First-principles data

Formula; System; Method; Remark; Result
amorphous carbon-doped silicon oxide (SiCOH) with a methyl/Si molar ratio of unity (represented by Si22C22O33H66); reaction Si-O + HF → Si-F + H-O of one molecule with one Si-O bond, one bond chosen for a low TS, 1.64 Å long, coordination 2 O + 2 C at the attacked Si and 2 Si at the leaving O, angle at that O 137°; r2SCAN+rVV10; "this method missed its lab check on reaction energies; the glass is a bond-switching model"; "free energy change of the reaction at 25 °C with every gaseous species at 1 bar 0.20 eV; free energy change of the reaction at 400 °C with every gaseous species at 1 bar 0.75 eV; free energy change of the reaction at 900 °C with every gaseous species at 1 bar 1.44 eV"
OSG (SiCOH) with two methyl groups per three Si atoms (modeled as Si27C18O45H54); reaction Si-CH3 + H2S → Si-SH + CH4 of one molecule with one Si-CH3 bond, a single typical 1.84 Å bond between the attacked Si (bound to 3 O, 1 C) and the leaving C (bound to 3 H, 1 Si, angles to the bond 111°, 111°, 111°); r2SCAN+rVV10; "this method missed its lab check on reaction energies; the glass is a bond-switching model"; "reaction free energy (25 °C, 1 bar of each gas, by-product in the gas phase) -0.55 eV; reaction free energy (400 °C, 1 bar of each gas, by-product in the gas phase) -0.50 eV; reaction free energy (900 °C, 1 bar of each gas, by-product in the gas phase) -0.43 eV"
amorphous phase of HfSiO4; reaction Si-O + H2O → Si-OH + H-O of one molecule with one Si-O bond, a single typical 1.62 Å bond between the attacked Si (bound to 4 O) and the leaving O (bound to 2 Si, bond angle 133°); r2SCAN+rVV10; "this method missed its lab check on reaction energies; a learned potential made the glass; other bonds change too; the search is unsure in glasses with a metal"; "free energy change of the reaction at 25 °C with every gaseous species at 1 bar 0.79 eV; free energy change of the reaction at 400 °C with every gaseous species at 1 bar 1.39 eV; free energy change of the reaction at 900 °C with every gaseous species at 1 bar 2.15 eV"
amorphous hydrogenated silicon nitride (SiN:H) with 20 atomic percent hydrogen (simulation cell Si44N62H26); reaction Si-H + H2 → Si-H + H2 of one molecule with one Si-H bond, one typical 1.48 Å Si–H bond, bonded neighbours: 1 H and 3 N for the target Si, 1 Si for the outgoing H; r2SCAN+rVV10; "this method missed its lab check on reaction energies; the glass is a bond-switching model; an exchange, so it measures only a rearrangement of the glass"; "reaction free energy (25 °C, 1 bar of each gas, by-product in the gas phase) 0.00 eV; reaction free energy (400 °C, 1 bar of each gas, by-product in the gas phase) 0.00 eV; reaction free energy (900 °C, 1 bar of each gas, by-product in the gas phase) 0.00 eV"